Compound & Symmetry & Case & Theory & Remark & Formation energy [eV] \\
\hline
Sn2SSeTe2 & P3m1 & neutral Sn-on-Te antisite (site 2 of 2), 24-atom cell, from the pure elements & DFT (LDA) & - & -0.01 \\
PdCrO$_{2}$ & C2/m, #12 & neutral vacancy on the O sublattice, 32-atom supercell, referenced to the pure elements & DFT (r2SCAN) & doubtful: it includes the strain energy of another functional's geometry & 4.34 \\
AgAl & P-6m2, #187 & neutral vacancy on the Ag sublattice, (0001) biaxial strain ε = +0.8%, 36-atom cell, Ag-rich limit & MACE-MPA-0 (machine-learned potential) & - & 0.55 \\
cubic palladium diselenide & - & neutral vacancy on the Pd sublattice, 24-atom supercell, Se-rich conditions & PET-OMat-S (machine-learned potential) & - & -0.07 \\
Hf2ZrTiO8 & I-4 & neutral O vacancy (4-fold site), 24-atom cell, from the pure elements & DFT (PBE) & doubtful: it includes the strain energy of another functional's geometry & 5.48 \\
rock-salt barium selenide & - & neutral interstitial H atom, 32-atom supercell, Se-rich conditions & PBE+D4 & doubtful: it includes the strain energy of another functional's geometry & 1.60 \\
PtSTe & P-3m1, #164 & neutral S on the Pt site (next to 6 S), 24-atom supercell, referenced to the pure elements & MACE-MPA-0 (machine-learned potential) & doubtful: it includes the strain energy of another functional's geometry & 1.66 \\
ordered GaP$_{0.4}$As$_{0.6}$ & Cm, #8 & neutral vacancy on the As sublattice (site 1 of 2), 30-atom supercell, referenced to the pure elements & DFT (PBEsol) & doubtful: it relaxed to a cell whose proportions differ from the given one's by over 8% & 3.28 \\
ordered Ge$_{0.5}$Si$_{0.5}$O$_{2}$ & P2$_{1}$/c, #14 & neutral Si on the Ge site, 36-atom supercell, referenced to the pure elements & DFT (PBE) & - & -2.91 \\
zinc silicon nitride (ZnSiN$_{2}$) & P3m1, #156 & neutral vacancy on the Si sublattice, 36-atom supercell, referenced to the pure elements & DFT (LDA) & doubtful: it includes the strain energy of another functional's geometry & 4.32 \\
MgZn$_{5}$O$_{6}$ & Cm, #8 & neutral vacancy on the Zn sublattice (site 4 of 5), 24-atom supercell, referenced to the pure elements & BLYP & doubtful: it includes the strain energy of another functional's geometry & 5.80 \\
Zr$_{4}$CN$_{3}$ & Pmmm, #47 & neutral N self-interstitial, 32-atom supercell, referenced to the pure elements & DFT (PBE) & - & 2.65 \\
Y$_{2}$AlN$_{3}$ & R3, #146 & neutral vacancy on the Al sublattice (site 2 of 2), 24-atom supercell, referenced to the pure elements & DFT (PBEsol) & - & 7.61 \\
ordered In$_{0.5}$Al$_{0.5}$N & I-42d, #122 & neutral vacancy on the Al sublattice, 32-atom supercell, referenced to the pure elements & PET-OMat-S (machine-learned potential) & - & 9.28 \\
boron subphosphide (B$_{6}$P) & R-3m, #166 & neutral B self-interstitial, 28-atom supercell, P-rich conditions & DFT (PBE) & - & 5.32 \\
Al2AsSb & P-4m2 & neutral H interstitial, 32-atom cell, from the pure elements & PBE+D3(BJ) & doubtful: it includes the strain energy of another functional's geometry & 1.69 \\